First-principles data

(100) face of ZnCl₂ in the δ phase, reaction ZnI2* → Zn vacancy + ZnI2(g) at a top Zn atom (originally bonded to 4 Cl), 1.82 nm² cell by r2SCAN+rVV10 (remark: not checked against measurements) -> energy change on desorption of the etch product 2.49 eV